Computed values

compound  space group  theory  remark  result
Mg2Ga4Sn  P-1  r2SCAN  -  ρλ product along the least favorable axis 28.9 ×10⁻¹⁶ Ω m²
Pt5Mg6  Cmmm  r2SCAN  -  computed band gap 0.00 eV
TiKI3  P1  r2SCAN+U+rVV10 shifted to the HSE06 gap  -  computed excess of the optical onset over the energy gap 1.27 eV; direct absorption edge (α = 10 μm⁻¹) 4.19 eV; absorption coefficient at 589 nm from direct transitions 0.00 per μm; maximum theoretical PV efficiency for a 0.5-micrometer-thick absorber (direct absorption only) 2.9 %
C24H18Cl4Mn2N12  P-1  r2SCAN+rVV10  -  modulus of elasticity in shear 4.7 GPa; Young's modulus E 12.9 GPa; transverse contraction ratio 0.36; mass density 1.76 g/cc; bulk modulus B 14.2 GPa; universal elastic anisotropy (AU) 2.6
RaAs2F12  P1  r2SCAN+rVV10  -  effective density of states in the valence band at 300 K 5.1e+21 cm^-3; ΔE(VB1–VB2) 0.01 eV
Be2RbBr5  C2  r2SCAN+rVV10 shifted to the HSE06 gap  -  direct absorption edge (α = 1 μm⁻¹) 6.16 eV; computed excess of the optical onset over the energy gap 0.09 eV; direct absorption edge (α = 10 μm⁻¹) 6.89 eV; absorption coefficient at 589 nm from direct transitions 0.00 per μm; maximum theoretical PV efficiency for a 0.5-micrometer-thick absorber (direct absorption only) 0.0 %
BiInPd  Cmcm  HSE06  -  computed band gap 0.00 eV
Mn10CuN8  C2/m  r2SCAN  -  per-atom electron population of the occupied Cu(3d) states 9.6; centroid of the occupied Cu 3d PDOS (EF = 0) -3.16 eV; per-atom electron population of the occupied Mn(3d) states 5.3; centroid of the occupied Mn 3d PDOS (EF = 0) -3.73 eV; per-atom electron population of the occupied N(2p) states 4.4; centroid of the occupied N 2p PDOS (EF = 0) -5.32 eV
RuMgGe4  I4/mcm  r2SCAN  -  average Bader volume of Mg 5.6 Å³; average Bader volume of Ru 18.4 Å³; average Bader volume of Ge 19.4 Å³
Ir2(SO4)3  R-3  r2SCAN + spin-orbit coupling  -  energy separation of the spin-split valence bands 0.00 meV; k-linear spin-splitting coefficient of the valence band 0.00 eV Å; SOC-induced conduction-band spin splitting 0.00 meV; SOC-induced spin-splitting parameter α (conduction band) 0.00 eV Å
CaScO(AsO4)  C2/c  r2SCAN  elastically unstable  elastic constant C11 143 GPa; elastic constant C12 59.0 GPa; elastic constant C13 46.3 GPa; elastic constant C22 235 GPa; elastic constant C23 73.0 GPa; elastic constant C33 169 GPa
Sc3Pt2Zn  P-3m1  r2SCAN  -  reflectance trough wavelength 440 nm; reflectivity at the bottom of the spectral dip 26 %